Simulation summary

formula, space group, case, method, K_0 [GPa], observed
Nb5MoC3As3, P3m1, -, PET-MAD-S 1.6 (machine-learned potential), 200, -
InGa2As3, P63mc, -, SevenNet-l3i5+D3(BJ) (machine-learned potential), 56, -
ZrCo2Sn, Fm-3m, in the unit cell of TiCo2Sn, MACE-MPA-0 (machine-learned potential), 259, -
BiAl3O6, Cm, -, SevenNet-l3i5 (machine-learned potential), 98, -
ordered Hf0.5Zr0.5N, P4/mmm, -, DFT (PBE), 260, -
GaAs, P63/mmc, -, BLYP, 51, "GaAs (cubic, F-43m): bulk modulus = 75 GPa"
zinc-blende CuCl, F-43m, -, DFT (PBEsol), 62, bulk modulus = 39.3 GPa (sphalerite)
SnGe3Si, R3m, -, PET-MAD-S 1.6 (machine-learned potential), 61, -
Be, P63/mmc, -, DFT (PBEsol), 124, bulk modulus = 117 GPa (compressibility)
Pb2SnTiO6, P4mm, -, MACE-MPA-0 (machine-learned potential), 76, -
CsCl-type HfPt, -, -, rSCAN, 195, -
anti-Ruddlesden-Popper Ca4Sb2O, -, -, DFT-LDA, 57, -
Nb3WMo3, R3m, -, PET-OMAD-S (machine-learned potential), 208, -
GaAl2BSb4, P3m1, -, PET-MAD-S 1.6 (machine-learned potential), 57, -
ordered Hg0.25Zn0.75Se, Cm, -, MACE-MPA-0 (machine-learned potential), 51, -
HfGeSi4N8, R3m, -, GFN1-xTB (tight binding), 203, -
In4AlN3P2, R3m, -, PET-OMat-S (machine-learned potential), 88, -
ordered Hf0.5Zr0.5, R-3m, -, DFT (PBEsol), 103, -
PbSi9, I-4, -, GFN1-xTB (tight binding), 77, -
delafossite CuScO2, R-3m, -, r2SCAN meta-GGA, 150, -
RbAlO2, Fd-3m, -, DFT (PBEsol), 96, -
Y2AlN3, P-3m1, under 10 GPa pressure, DFT (PBEsol), 227, -
GaAlNP, P3m1, -, r²SCAN+rVV10, 117, -
CrTaC2, P4/mmm, -, revPBE, 263, -